## ZrSnS4, neutral Sn(Zr) center in a sheet, 36-atom supercell, elemental reference states
optPBE-vdW results
remark: doubtful: it includes the strain energy of another functional's geometry
E_form: 4.0 eV